Simulation summary

| Crystal | Space group | Functional | Result |
|---|---|---|---|
| Au1 Ir1 Sr4 | P4/mmm, tetragonal | HSEsol | electronic DOS in a window of about ±0.4 eV centered on the Fermi energy 0.261 states/eV per atom |
| Y4O | Pm-3m | HSE06 | electronic DOS in a window of about ±0.4 eV centered on the Fermi energy 1.054 states/eV per atom; stiffness matrix element C11 47.37 GPa; stiffness matrix element C12 64.42 GPa; stiffness matrix element C44 47.05 GPa; ω_max(Γ) of the simulation cell 232.0 cm-1 |